Calculated properties

We ran r²SCAN+rVV10 on Pd$_2$IrTe$_6$ (C2/m) and found that its mean Bader basin volume (Pd) is 18.0 Å³, its mean Bader basin volume (Ir) is 20.2 Å³ and its mean Bader basin volume (Te) is 30.8 Å³.
We ran r²SCAN on Mg4Pt2AlGe (P-6m2) and found that its mean Bader basin volume (Mg) is 6.4 Å³, its mean Bader basin volume (Pt) is 41.4 Å³, its mean Bader basin volume (Al) is 10.6 Å³ and its mean Bader basin volume (Ge) is 22.1 Å³.